rev-vdW-DF2//r2SCAN+rVV10 predicts that the reaction O-H* + GeCl4 + H2O → O-GeCl3* + HCl + H2O (first ligand exchange) on α-cristobalite SiO₂(101) at a hydroxyl coverage of 4.9 nm⁻² (one OH per silanol Si) (lateral cell size 1.63 nm²) (remark: not checked against measurements) has a joint adsorption energy of both molecules before reaction, negative if bound of -1.15 eV, a net energy change from isolated reactants to isolated products of 0.15 eV, an E_rxn at the preferred site among those considered (non-interacting reactants to non-interacting products) of 0.05 eV, a reaction energy from isolated reactants to adsorbed products (before desorption) of -0.54 eV and an E_des (both gaseous products) of 0.69 eV.